formula & case & functional & remark & Ir 4f7/2 BE (vs. E$_{F}$, one-point calibration to experiment) [eV] & Ir 4f7/2 binding energy shift relative to the substrate peak [eV] & initial-state part of BE(Ir 4f7/2) − BE(substrate Ir 4f7/2) [eV] & final-state term of ΔE$_{B}$(Ir 4f7/2) relative to the substrate peak [eV] \\
\hline
bare Ir(111) & surface Ir atom (bonded to 9 Ir, and to Xe of the adsorbate; level with the adsorbate-free surface's top heavy atom) beside reacted XeF2 (split into Xe (on Ir) and 2 × F (on Ir)), coverage 0.98 per nm² & r2SCAN ΔSCF on r2SCAN+rVV10 geometries & its lab check passed, but had no case like this; other products may be lower & 60.36 & -0.45 & -0.43 & -0.02 \\